{"formula": "TiHf2NbO8", "sg": "Pmm2", "case": "Ta substituting for Hf (site 2 of 2), 1 in 4", "xc": "HSE06", "remark": "doubtful: it includes the strain energy of another functional's geometry", "substitution energy [eV]": 2.42}
{"formula": "Hf4NbS10", "sg": "C2/m", "case": "Cl substituting for S (site 3 of 5), 1 in 30", "xc": "r2SCAN+D3(BJ)-ATM", "remark": "doubtful: the cells may differ in a second way, such as a distortion that only some of them made, so their differences needn't come from the stated change", "substitution energy [eV]": -0.46}
{"formula": "GaBPSb", "sg": "P3m1", "case": "silicon-for-phosphorus substitution, 1 in 9", "xc": "r2SCAN", "remark": "doubtful", "substitution energy [eV]": 1.26}
{"formula": "Mg2LaZnP3", "sg": "P63/mmc", "case": "arsenic-for-phosphorus substitution (3-fold site), 1 in 18", "xc": "r2SCAN-L", "remark": "doubtful: it includes the strain energy of another functional's geometry", "substitution energy [eV]": 0.10}